* perovskite SrTiO3 with 1 Sc for Ti and 1 F for O in 4 formula units, lowest arrangement found, stress-free, space group P1, pseudocubic axes a ≤ b ≤ c, single domain at 0 K and fixed strain: r2SCAN+rVV10 with PBEsol's Born charges and ε∞ (remark: this method missed its lab check; functionals disagree on how polar it is; the cell is polar, so this may be a frozen ferroelectric's response; omits the quantum motion that keeps real SrTiO3 non-polar) static relative permittivity εr (lowest principal value) 82.4, middle eigenvalue of ε_static 95.5, highest principal value of the static permittivity tensor 133
* ZnO, interstitial hydrogen atom paired with a zinc vacancy defect (Hᵢ–Vac_Zn), charge -1, Cs symmetry, local vibrational mode: the highest of 5 found about its light atoms, mainly a stretch of O-H: HSE06 at r2SCAN's lattice (remark: further local modes may be missing) harm. freq. 3581 cm⁻¹
* gaseous S2Cl2, name: disulfur dichloride: ωB97X-D3(BJ) Hirshfeld (stockholder) charge of each Cl atom -0.07 e, Hirshfeld (stockholder) charge of each S atom 0.07 e
* In-Ga-O in the amorphous phase (In:Ga at. ratio 2:1), O atom (bonded to 3 In and 1 Ga; 2.72 Å from the defect) at interstitial H (charge -1; as H on metal; nearest metals In at 1.9 Å, In at 2.0 Å, In at 2.4 Å, Ga at 2.7 Å and Ga at 3.2 Å): r²SCAN (remark: not checked against measurements; a learned potential made the glass; usually not the lowest form at this charge; without the cell's charged background, about 0.2 eV higher per unit of positive charge; with the core hole its sign may differ) initial-state chemical shift of the O 1s binding energy from its mean in the defect-free film 0.07 eV, O 1s binding energy shift in the initial-state approximation, relative to the same atom without the defect -0.17 eV
* the gas-phase dissociation Mo(CO)4(NMe3) → Mo(CO)4 + NMe3: B2GP-PLYP-D3(BJ)//ωB97X-D3(BJ) (remark: not checked against measurements) BDE(0 K) 1.63 eV
* LaRuGe [P4/nmm, tetragonal], r2SCAN structure: r2SCAN + Boltzmann transport with a constant relaxation time (remark: this method missed its lab check on Hall coefficients for a constant mean free path; a component's sign depends on the scattering that is assumed) ordinary low-field Hall coefficient RH for B ∥ a at 295 K (negative for electrons) -0.736 ×10⁻¹⁰ m³/C, weak-field ordinary Hall constant at 295 K for a c-axis field (positive if hole-like) 3.79 ×10⁻¹⁰ m³/C, direction-averaged initial slope dρ_H/dB of the ordinary Hall resistivity at 295 K (negative if electron-like) 0.771 ×10⁻¹⁰ m³/C
* gas-phase reaction Ti(MeCp)(OiPr)3 → Ti(MeCp)(OH)(OiPr)2 + propene: transition-state theory on ωB97M(2)//PBE0-D3(BJ) (remark: not checked against measurements) common logarithm of the unimolecular rate coefficient in the high-pressure limit (s⁻¹), 200 °C -14.2, common logarithm of the unimolecular rate coefficient in the high-pressure limit (s⁻¹), 300 °C -9.4, common logarithm of the unimolecular rate coefficient in the high-pressure limit (s⁻¹), 400 °C -6.0
* amorphous InGaZnO_x (In/Ga/Zn molar ratio 1/1/4), O atom (neighbours Ga at 1.85 Å (which has 3 O), Ga at 1.86 Å (4 O), Zn at 2.01 Å (4 O); 3.22 Å from the defect) at an O vacancy holding one H (charge 0; as H on metal; the missing O was bonded to 1 Ga and 2 Zn; nearest metals Ga at 1.8 Å, Zn at 1.9 Å, Zn at 2.1 Å, Zn at 3.2 Å and Zn at 3.2 Å): r²SCAN (remark: a learned potential made the glass; this form is never the stable one in HSE06) s-like net spin within the atom's PAW radius 0.005 electrons, atomic p spin population (PAW sphere) 0.072 electrons
* otherwise H-terminated Si(110), band of the Si-H stretch of SiH bonded to Ge and two Si (one mode per cell) at the reacting site after the step Cl* + H* → HCl(g) (at two bonded surface atoms (Ge-Cl and Ge-H)), 1.3 nm² cell: rev-vdW-DF2 (remark: the product may have lower forms) d_avg of the bonds involved in the stretching mode 1.511 Å
* amorphous SiO₂ with 4.1 OH/nm², reaction OH* + ethanedithiol → C2H5S2* + H2O (ethanedithiol = 1,2-ethanedithiol), 1.45 nm² cell: rev-vdW-DF2//r2SCAN+rVV10 (remark: not checked against measurements; one patch of a glass that a learned potential made; the slab has a lower form) reaction energy before product desorption, relative to the separated reactants -0.25 eV, energy of the separated products relative to the separated reactants 0.38 eV, reaction energy including product desorption, relative to the separated reactants, with the surface annealed 0.23 eV, by-product desorption energy 0.64 eV
* interstitial H near the interface of amorphous Al2O3 on β-Ga2O3(-201), 4.0 Å into the β-Ga2O3 from interface 2, bonded to 1 O at charge +1, bonded to 2 Ga at charge -1: HSE (remark: one site in one model) total spin magnetization in charge state +1 0.00 μB, H–O bond length, the shortest bond of the H atom, in charge state +1 0.963 Å, intrinsic atomic orbital (IAO) partial charge of H in charge state +1 0.38 e
* polar orthorhombic Hf₀.₅Zr₀.₅O₂ (space group Pca2_1) with 12.5% of the cations replaced by In and 12.5% by Ta, stress-free, one quasi-random Hf12Zr12In4Ta4O64 cell, single domain, axis 1 the long one and 3 along the polarization as counted from fluorite: GGA-PBEsol (remark: not checked against measurements) elastic modulus C44 82 GPa, elastic modulus C55 78 GPa, elastic modulus C66 116 GPa